Calculated properties

compound & symmetry & case & theory & remark & result \\
\hline
monoclinic Ta3TiCu2O11 & Cc, monoclinic & - & r2SCAN+U & - & bulk modulus 176 GPa \\
orthorhombic Au2AgK2 & Immm, orthorhombic & spin-orbit: if heavy & the bands' velocities (r2SCAN, with PBEsol's spin-orbit correction) & - & plasma energy in r2SCAN, with any correction for spin-orbit coupling 4.37 eV \\
trigonal Ag3TlS2 & P-3m1, trigonal & - & r2SCAN & - & magnetic moment 0.0 μB/atom \\
monoclinic TiMnBi2O6 & P21, monoclinic & (010) surface & r2SCAN+U & may be polar & surface energy 1.0 J/m2 \\
cubic AgRhScDy & F-43m, cubic & - & PBEsol & - & bulk modulus 108 GPa \\
orthorhombic YGe2 & Cmcm, orthorhombic & - & r2SCAN & - & volume 22 Å³/atom \\
tetragonal tantalum monoboride & I41/amd, tetragonal & - & r2SCAN, harmonic & - & lowest optical phonon at Γ (negative if imaginary) by r2SCAN 124 cm⁻¹; highest phonon at Γ without the LO shift by r2SCAN 602 cm⁻¹; lowest phonon among the waves that double the cell (negative if imaginary) by r2SCAN 67 cm⁻¹; most imaginary phonon (negative, or 0 if there is none) by r2SCAN 0 cm⁻¹; top of the phonon spectrum by r2SCAN 680 cm⁻¹; mean phonon frequency by r2SCAN 370 cm⁻¹ \\
monoclinic CuLa3O6 & P2/m, monoclinic & - & Boltzmann equation in the hybrid HSE06 & - & share of the lattice thermal conductivity that is tunnelling between modes at 300 K by the Boltzmann equation in HSE06 7.19 %; ratio of the best direction's lattice thermal conductivity to the worst's at 300 K by the Boltzmann equation in HSE06 1.29; lattice thermal conductivity in its worst direction at 300 K by the Boltzmann equation in HSE06 4.20 W/(m K); mean width of the phonons, as a share of their frequency, in HSE06 at 300 K 2.5 %; mean lattice thermal conductivity in HSE06 at 300 K 4.93 W/(m K) \\
orthorhombic Ir6MnLi & Pmmm, orthorhombic & - & r2SCAN & - & shear modulus 144 GPa; Young's modulus 368 GPa \\
Ca2BiSbO6 & P21/c & - & r2SCAN & - & volume 14 Å³/atom \\
tetragonal AcB4 & P4/mbm, tetragonal & - & r2SCAN & - & spin polarisation of the current, negative for the minority spin 0.00 %; lowest plasma frequency of any direction 2.36 eV; highest plasma frequency of any direction 3.26 eV; resistivity times mean free path 40.1 10⁻¹⁶ Ω m²; resistivity times mean free path, along the best axis 27.2 10⁻¹⁶ Ω m²; resistivity times mean free path, along the worst axis 52.6 10⁻¹⁶ Ω m² \\
tetragonal Ga2MoNb4Ti & P-4m2, tetragonal & - & r2SCAN & the magnetic order is undecided & magnetic moment 0.0 μB/atom \\